Calculated properties

| Formula | Symmetry | Case | experiment | Method | Remark | Surface energy σ [J m⁻²] |
|---|---|---|---|---|---|---|
| Sr2Pt6Si(11-20) slab | R-3m, rhombohedral | - | - | r²SCAN | - | 1.23 |
| Y2ThNi2(001) slab | C2/m, monoclinic | spin polarisation off | - | r²SCAN | - | 0.89 |
| Na9Li3BiNb3O16(13-41) slab | R3m, rhombohedral | - | - | r²SCAN | - | 0.72 |
| hexagonal close-packed zirconium(10-13) slab | - | - | Zr (α (hcp), P63/mmc): mean surface energy 1.9 J/m² | r²SCAN | - | 1.89 |
| (CO2)(SO2F2) | P42cm | (111) surface | - | r²SCAN+rVV10 | - | 0.12 |
| BaSrNiWO6(111) slab | F-43m, cubic | - | - | r²SCAN | - | 1.11 |
| SnGe4(301) slab | I4_1/a, tetragonal | - | - | r²SCAN+rVV10 | - | 1.13 |
| Cs2CuMnSe2S2(010) slab | Fdd2, orthorhombic | - | - | r²SCAN | - | 0.12 |
| BaCaFe2O5 | P4/mmm | (101) surface | - | r²SCAN+U | - | 1.00 |
| Ta3VP4 | P63/mmc | (11-20) surface | - | r²SCAN | - | 2.48 |
| Zr6Pd16Si7(210) slab | Fm-3m, cubic | - | - | r²SCAN | - | 1.77 |
| CoMnTe2(11-22) slab | P-3m1, trigonal | - | - | r²SCAN | - | 0.53 |
| AcVO4 | I41/a | (213) surface | - | r²SCAN | - | 0.81 |
| Ta3Ru8Al3Sn2(110) slab | P4/mmm, tetragonal | - | - | r²SCAN+rVV10 | - | 2.74 |
| CuAlBPN4(103) slab | I-4, tetragonal | - | - | r²SCAN+rVV10 | - | 2.14 |
| HfTi4N5(20-21) slab | P6_3/mmc, hexagonal | - | - | r²SCAN | - | 2.46 |
| pyrochlore Y2Mn2O7(111) slab | - | - | - | r²SCAN | may be polar | 1.45 |
| orthorhombic cesium lead bromide(121) slab | Pnma, orthorhombic | - | - | r²SCAN+rVV10 | perhaps lowered by a distortion | 0.23 |
| SnClF3(210) slab | I4_1/a, tetragonal | - | - | r²SCAN | - | 0.14 |
| Na8SrZnW2N8(010) slab | C2, monoclinic | - | - | r²SCAN | may be polar | 0.80 |
| Ni5Pt3(111) slab | P4/mmm, tetragonal | - | - | r²SCAN | - | 2.01 |
| Sr4LaAsSe4(001) slab | P4_2/m, tetragonal | - | - | r²SCAN+rVV10 | - | 0.56 |
| Tl7ReP8O16F16 | C2/m | (310) surface | - | r²SCAN+rVV10 | - | 0.19 |
| AgMgGaTe3(100) slab | Cm, monoclinic | - | - | r²SCAN+rVV10 | may be polar | 0.47 |